Simulation summary

[r2SCAN+rVV10] monoclinic GeRbS3Sc (P2_1/m): 4p-projected electron count per Rb site in the occupied bands = 6.0, occupied Rb 4p band center relative to the valence band maximum = -11.37 eV, 3d-projected electron count per Sc site in the occupied bands = 1.6, 4s-projected electron count per Ge site in the occupied bands = 1.6, occupied Ge 4s band center relative to the valence band maximum = -7.58 eV, 4p-projected electron count per Ge site in the occupied bands = 2.2